Computed values

additional H atom in a-Ru70Ta30, in one cell, at the most stable site, with nearby atoms Ru 1.84, Ru 1.85, Ru 2.02, Ta 2.31, Ta 2.48 Å away; r2SCAN (remark: a learned potential made the glass); vibrational frequency ν_min of H (lowest of 3 modes, fixed host): 565 1/cm; H local vibrational mode (LVM) frequency (middle of three, fixed host): 844 1/cm; wavenumber of the highest of three localised hydrogen modes in a rigid host: 1081 1/cm
subsurface interstitial H under the Si-terminated Mo3Si(110) surface, the most weakly bound atom of an adsorbed layer of 10.3 H atoms/nm² (7 per cell), with the others left on the surface, most stable site 2.15 to 4.3 Å deep; rev-vdW-DF2; vibrational wavenumber of H in the frozen host (lowest of its three modes): 1207 1/cm; median of the three hydrogen vibration frequencies in the rigid-lattice approximation: 1302 1/cm; wavenumber ν̃ of the highest of three localised hydrogen vibrations in a static lattice: 1807 1/cm
transition state for diffusion of H into the N-terminated ε-TaN(10-11) surface, H adlayer at 9.5 atoms nm⁻², 8 per cell, its weakest-bound atom between the most stable site no deeper than 2.15 Å and the most stable site 2.15–4.3 Å deep, other adatoms left on the surface; rev-vdW-DF2; smaller of the two hydrogen normal-mode frequencies transverse to the reaction path with the host immobilized: 932 1/cm; frozen-host vibration frequency of the hydrogen atom for the harder of its two modes transverse to the path: 2244 1/cm
the transition state for diffusion of H into the stepped Rh(211) surface, 1.4 H atoms/nm², between its most stable site on the surface and that up to 2.15 Å deep; rev-vdW-DF2; smaller of the two hydrogen normal-mode frequencies transverse to the reaction path with the host immobilized: 1488 1/cm; frozen-host vibration frequency of the hydrogen atom for the harder of its two modes transverse to the path: 1521 1/cm